First-principles data

We ran r2SCAN+rVV10, against HSE06's band edges on a H interstitial in uzonite (As4S5) and found that its defect's deepest level, from the nearer band edge is 1.25 eV, its defect's donor level, below the conduction-band bottom is 1.27 eV, its defect's acceptor level, above the valence-band top is 1.73 eV and its formation energy of interstitial H⁺ at the valence-band top is 0.07 eV. We ran HSE06 on TaAsO4 (space group Pnna) and found that its magnetic moment is 0.00 μB/atom. When Ti8Al4CN3 (space group P-3m1) is calculated with r2SCAN, the formation energy is -1.16 eV/atom. When the (112) surface of Fe3Al2Si4 (space group Cmcm) (no spin) is calculated with r2SCAN, the surface energy is 2.02 J/m2. When Ca2Ir2O7 (space group Imma) is calculated with r2SCAN, the computed band gap is 0.00 eV. When the (105) surface of ScTi2N2 (space group Immm) is calculated with r2SCAN, the work function is 2.95 eV. We ran PBEsol on Sc4HfN4 (scandium hafnium nitride) (space group R-3m) and found that its bulk modulus is 164 GPa. When CaRh6As4 (space group P-6m2) is calculated with r2SCAN, the shear modulus is 67 GPa and the Young's modulus is 179 GPa. When a (01-15)-oriented surface of intermetallic Cu3Al2 (space group R-3m) is calculated with r2SCAN, the work function is 4.66 eV. We ran HSE06 on Cs2KSb2Cl9 (space group P-3m1) and found that its computed band gap is 2.91 eV. We ran r2SCAN on a (1 0 1)-oriented surface of intermetallic Dy5Zn3 (space group I4/mcm) and found that its surface energy is 1.24 J/m2. We ran HSE06 on CaIr2O6 (calcium iridium oxide) (space group P-31m) (remark: the magnetic order is undecided) and found that its magnetic moment is 0.00 μB/atom.